Calculated properties

## a-InGaZnO4 obtained at a quenching rate of 270 K ps⁻¹, In atom (bonded to 6 O; 3.93 Å from the defect) at an O vacancy (charge 0; the missing O was bonded to 2 In and 2 Zn; nearest metals Zn at 1.7 Å, In at 1.9 Å, In at 2.1 Å, Zn at 2.6 Å and Zn at 3.2 Å)
r²SCAN results
remark: not checked against measurements; a learned potential made the glass; with the core hole its sign may differ
initial-state In 1s binding energy relative to the average for indium in the defect-free film: 0.48 eV
initial-state chemical shift of the In 1s XPS binding energy from the same atom's defect-free value: -0.03 eV